Ir9Ta2Zr [P4/mmm], neutral vacant iridium site (site 4 of 4), 24-atom supercell, elemental reference states by PET-OMat-S (machine-learned potential) → defect formation energy 2.71 eV
Ba2CuO6Te [I4/mmm], neutral vacant oxygen site (5-fold site), 30-atom supercell, elemental reference states by DFT (r2SCAN) (remark: doubtful: it includes the strain energy of another functional's geometry) → defect formation energy 2.61 eV
HfPdPtSc [F-43m], neutral vacant scandium site, 32-atom supercell, elemental reference states by DFT (r2SCAN) → defect formation energy 2.01 eV
V6IrAl [Pm-3], neutral Ir vacancy, 32-atom cell, from the pure elements by hybrid DFT (HSE06) (remark: doubtful: it includes the strain energy of another functional's geometry) → defect formation energy 6.17 eV